Computed values

Compound  Space group  System  Method  Remark  Result
hexagonal NbP (niobium phosphide)  P63/mmc  hexagonal wurtzite as starting point  MACE-MPA-0 (machine-learned potential)  -  energy of formation -0.56 eV per atom
trigonal Cd3HgTe4 (cadmium mercury telluride)  P3m1  +1% (0001) biaxial strain  Stillinger-Weber (force field)  -  energy relative to the unstrained cell 1.631 meV/atom; mean in-plane stress, positive in tension 0.765 GPa
rhombohedral Zr5CN4  R-3m  -  r2SCAN  doubtful: it includes the strain energy of another functional's geometry  energy of formation -1.83 eV per atom
AlSbO4  P3121  at 3 GPa  PBE  -  volume 14.6 Å³ per atom